Q: What does r2SCAN give for the Ni_V defect in rhombohedral Zr2TiVN4 (R3m) (on 1 of 4 sublattice sites) (remark: doubtful: the cells may differ in a second way, such as a distortion that only some of them made, so their differences needn't come from the stated change)?
A: The density of states N(E) averaged over approximately EF ± 0.4 eV is 0.419 states/eV per atom.